Computed values

formula & symmetry & case & method & remark & result \\
\hline
Ba₆SnGeO₂ & Fm3̄m, #225 & - & DFT (LDA) & - & formation energy per atom -1.6 eV atom⁻¹ \\
calcium rhodium silver oxide Ca₂Rh₃AgO₈ & R3m, #160 & Vac_Ca⁰ (6-fold site), 56-atom cell, from the pure elements & SevenNet-l3i5 (machine-learned potential) & - & energy of formation 6.6 eV \\
La-Y-Ga-Al compound LaYGa₂Al₂ & P3̄m1, #164 & (112̄0) facet, 8.6 Å film & DFT (LDA) & - & average DOS within approximately ±0.2 eV of the Fermi level 0.604 states/eV per atom \\
cubic dititanium carbide & - & P_C, 12.5% P & DFT (LDA) & - & average DOS within approximately ±0.4 eV of the Fermi level 0.637 states/eV per atom \\
calcium bismuth antimonide Ca₂BiSb & R3m, #160 & - & DFT-HSE06 & - & average DOS within approximately ±0.2 eV of the Fermi level 0.042 states/eV per atom \\
NaGaGeS4 & I-4 & - & DFT-HSE06 & - & theoretical max. energy gap near EF 3.960 eV; theoretical HOMO-LUMO gap 3.960 eV \\
Sr-Mg-Ag-Sn compound SrMgAgSn₂ & I4̄m2, #119 & - & DFT-PBEsol & without LO-TO splitting & highest optical phonon frequency at Γ 238 cm^-1 \\
lanthanum bismuth indium oxide LaBiIn₂O₆ & Pmn2₁, #31 & - & PBEsol+D3 & - & theoretical band gap 2.7 eV \\
Ni₃GeSi & P6̄m2, #187 & - & DFT-HSE06 & - & theoretical band gap 0.0 eV \\
Zr-Mo-Rh compound Zr₆MoRh & I4/mmm, #139 & (1 0 0) facet, 11.6 Å film & DFT-HSE06 & - & E_vac − EF 4.0 eV \\
Sn₃Si₃N₈ & Cc, #9 & - & DFT-PBEsol & doubtful: two programs disagree under PBEsol & formation energy per atom -0.4 eV atom⁻¹ \\
Cd₃ZnSe₂Te₂ & Pm, #6 & Al_Cd (site 2 of 3), 1 in 12 & PET-MAD-S 1.6 (machine-learned potential) & - & substitution energy E_sub 0.2 eV \\
In3Bi3Se7S & R3m & - & PET-OMAD-S (machine-learned potential) & - & vt (polycrystal) 1.318 km s⁻¹; Debye temperature ΘD from the average sound velocity 143.8 K \\
In-Au-Sn compound InAu₃Sn₃ & R3̄, #148 & (101̄1) facet, 13.1 Å film & DFT-r2SCAN & - & E_vac − EF 4.4 eV \\
titanium zirconium tantalum selenide TiZrTaSe₆ & - & Sn_Ti in a sheet, 1 in 4 & optPBE-vdW & - & E_vac − EF 5.2 eV \\
potassium yttrium indium bromide KYIn₂Br₆ & R3, #146 & Y_In⁰ (site 2 of 2), 30-atom cell & PBEsol+SOC & - & total magnetization of the cell 1.999 Bohr magnetons; maximum site-projected spin moment 0.469 Bohr magnetons; max. abs. orbital moment on a single atom 0.007 Bohr magnetons \\
Cd₅Zn₂S₆Se & R3m, #160 & Zn_Cd⁰ (site 3 of 5), 42-atom cell, from the pure elements & DFT (LDA) & doubtful: it includes the strain energy of another functional's geometry & energy of formation -0.3 eV \\
iron boride Fe₅B₂ & Cmmm, #65 & (1 0 0) facet, 4.3 Å film & AM05 & - & average DOS within approximately ±0.2 eV of the Fermi level 1.126 states/eV per atom; spin polarization near EF -58.18 %; maximum site-projected spin moment 3.092 Bohr magnetons \\
Mn3Co4Ni5 & Amm2 & neutral Mn vacancy (next to 6 Co and 6 Ni), 24-atom cell, from the pure elements & PET-OMat-S (machine-learned potential) & - & energy of formation 2.0 eV \\
Ni-Au-Ga compound Ni₄AuGa₃ & P4/mmm, #123 & Vac_Ga⁰ (site 3 of 3), 32-atom cell & DFT-HSE06 & - & average DOS within approximately ±0.4 eV of the Fermi level 0.358 states/eV per atom \\
Ag-Au-In compound AgAu₅In₂ & C2, #5 & - & MACE-MPA-0 (machine-learned potential) & - & G_VRH 12.67 GPa; VRH Young's modulus 36.49 GPa; highest phonon frequency at q = 0 for the cell used in the calculation 132.7 cm^-1; Poisson's ratio (Voigt–Reuss–Hill average) 0.440; longitudinal sound speed in the polycrystalline material 2.856 km s⁻¹; vt (polycrystal) 0.936 km s⁻¹ \\
NiGe4 & P4/nbm & (101) surface, 3.8 Å film & DFT-PBEsol & - & mean nearest-neighbour (NN) spacing 2.332 Å; film thickness (nucleus to nucleus) 2.299 Å; shortest interatomic distance 2.319 Å \\
Nb-Ru compound Nb₃Ru & P4/mmm, #123 & Mo_Nb (next to 8 Nb), 1 in 24 & DFT-HSE06 & - & average DOS within approximately ±0.4 eV of the Fermi level 0.442 states/eV per atom \\
ScMoO₄F & C2/m, #12 & Vac_Sc⁰, 28-atom cell & DFT-r2SCAN & doubtful: the cell isn't fully relaxed & theoretical max. energy gap near EF 2.874 eV; theoretical HOMO-LUMO gap 0.304 eV \\
Pt-Pd-Au compound Pt₄PdAu & P4/mmm, #123 & - & rSCAN & - & average DOS within approximately ±0.4 eV of the Fermi level 1.261 states/eV per atom \\
GaAl4PAs4 & Cm & (010) surface, 4.0 Å film & DFT-HSE06 & - & ionisation energy 6.1 eV \\
Cu₂Ge₃O₈ & C2/m, #12 & - & DFT-PBEsol & not the ground state; without LO-TO splitting & highest optical phonon frequency at Γ 701 cm^-1 \\
InAlSe2 & C2/c & (100) surface, 12.0 Å film & HISS & - & theoretical minimum direct band gap 0.721 eV \\
AgPbAsS3 & P21/c & (001) surface, 7.2 Å film & DFT-HSE06 & - & mean nearest-neighbour (NN) spacing 2.400 Å; film thickness (nucleus to nucleus) 5.696 Å; shortest interatomic distance 2.219 Å \\
iron silicide Fe₁₀Si & - & (100)-oriented film, about 10 Å thick, with Ru for the outermost Fe & BLYP & - & average DOS within approximately ±0.2 eV of the Fermi level 1.111 states/eV per atom; spin polarization near EF -4.71 %; maximum site-projected spin moment 2.588 Bohr magnetons \\
MgLa2N2 & I4/mmm & Fe substituting for Mg, 1 in 5 & DFT-PBEsol & - & substitution energy E_sub 0.4 eV \\
HfVO4 & P21/c & (001) surface, 14.6 Å film & vdW-DF & - & electron affinity χ 4.7 eV \\